Calculated properties

P21/c Hf0.5Zr0.5O2 with 6.25% of the cations replaced by La, charge-balanced by O vacancies at 1.56% site concentration (Hf15Zr15La2O63 SQS supercell, one configuration, matched to the polar phase's (001) plane at +2% biaxial strain, own lowest-energy orientation) was studied in r2SCAN+rVV10, where its β equals 99.1 degrees, its V per cation equals 35.48 Å3 and its average biaxial film stress σf (compressive negative) equals -0.3 GPa. Within r2SCAN, diffusion of the Al vacancy along the coincidence interface of Al3Sc(111) with Ti-terminated TiN(111) (matched at 1:4 surface cells, rotated by 0°, TiN strained by -3.4% and -3.4%) (remark: this method missed its lab check; an idealized interface) is found to have a migration barrier along [10-1] of 1.13 eV, a migration barrier along [-12-1] of 1.13 eV, a lowest-direction migration energy relative to bulk of 0.08 eV and a migration barrier in the easiest direction minus the bulk's, plus the segregation energy of 0.22 eV. An In atom (bonded to 5 O; 2.83 Å from the defect) at an O vacancy holding two H (charge +2; as one H on metal and a hydroxyl; the missing O was bonded to 2 In, 1 Ga and 1 Zn; nearest metals Ga at 1.8 Å, In at 2.2 Å, Zn at 2.5 Å, In at 2.5 Å and In at 3.6 Å) in amorphous indium gallium zinc oxide with an atomic ratio of In:Ga:Zn = 2:3:1 was studied in r2SCAN (remark: not checked against measurements; a learned potential made the glass; without the cell's charged background, about 0.2 eV higher per unit of positive charge; with the core hole its sign may differ), where its initial-state In 1s core-level shift (CLS) from the mean In binding energy in the defect-free film equals 0.43 eV and its In 1s binding energy shift without final-state effects, relative to the same atom in the absence of the defect equals 0.47 eV. the Ag(001)/P4mm-KNbO3(001)/Ag(001) junction in short circuit (16 cation planes thick, ending in NbO2 below and KO above, fcc Ag strained to fit the film, abrupt single-domain model, polarized toward the top interface) was studied in PBEsol with a finer k-mesh on r2SCAN+rVV10 geometries (remark: the same calculation in HSE06 missed its lab check; sensitive to the k-mesh; carriers spilled into the film in r2SCAN+rVV10, so barriers and fields reflect a pinned band edge, not the interface), where its electron SBH at the interface on the tail side of the polarization vector equals -0.48 eV, its conduction-band offset from the electrode Fermi level (P toward the interface) equals 0.67 eV, its hole barrier height for polarization directed away from the interface equals 2.04 eV and its hole barrier height for polarization directed toward the interface equals 0.88 eV.